IrRu2Fe6Ni3 [Cmmm] | GGA-PBE (remark: doubtful: it includes the strain energy of another functional's geometry) | energy of mixing ΔE_mix (reference states: RuFe2Ni and IrFe2Ni, both in space group P4/mmm) 2.700 meV/atom